Calculated properties

niobium nickel germanide (NbNiGe) (I4/mmm), (001)-oriented surface, 12.9 Å thick film by r2SCAN-L -> vacuum work function 3.32 eV
Au-Ag compound Au₂Ag₇ (P-62m), (10-10)-oriented surface, 6.9 Å thick film by HSE06 (remark: doubtful) -> vacuum work function 4.63 eV
MnCo4Ge6 (I-42m), (001) surface, 8.5 Å film by HISS (remark: doubtful) -> vacuum work function 5.43 eV
Y3Au2Zn3 (Cmcm), (010) surface, 10.3 Å film by HSE06 -> vacuum work function 3.11 eV
Zr-Rh compound ZrRh₂, film with its surfaces parallel to the (100) planes, thickness of about 11 Å, with substitution of the outermost Rh by Pt by HSE06 (remark: doubtful: this k-mesh is coarse for a metal) -> vacuum work function 4.01 eV
Ti-Nb compound TiNb₁₀ (C2/m), (001)-oriented surface, 6.2 Å thick film by PBEsol -> vacuum work function 3.89 eV
Au-Ag compound Au₃Ag₄ (C2/m), (001)-oriented surface, 12.5 Å thick film by HISS -> vacuum work function 4.39 eV
CrMnCoSi (F-43m), (110) surface, 5.9 Å film by PBEsol (remark: doubtful) -> vacuum work function 4.81 eV
Sc-Au-Sn compound Sc₄Au₃Sn (R-3m), (10-10)-oriented surface, 5.6 Å thick film by PBEsol -> vacuum work function 3.84 eV
Ca-Mg-Au compound CaMgAu₂ (P4/mmm), (110)-oriented surface, 7.2 Å thick film by HISS+SOC -> vacuum work function 3.27 eV
La2NiGa6 (Fm-3m), (110) surface, 12.5 Å film by PBEsol -> vacuum work function 3.96 eV
Li3CeSb2 (P-3m1), (10-10) surface, 3.9 Å film by PBEsol+SOC -> vacuum work function 3.23 eV
Sr2Pt4Si3 (I-4m2), (100) surface, 4.1 Å film by PBEsol -> vacuum work function 3.75 eV
CuFe2S3 (Pnma), (010) surface, 14.4 Å film by r²SCAN -> vacuum work function 5.28 eV
Ti-Mo-Ru compound Ti₂Mo₂Ru (I4/mmm), (110)-oriented surface, 8.7 Å thick film by PBEsol -> vacuum work function 4.50 eV
orthorhombic platinum monogermanide(110), 6.2 Å thick film by WC -> vacuum work function 4.71 eV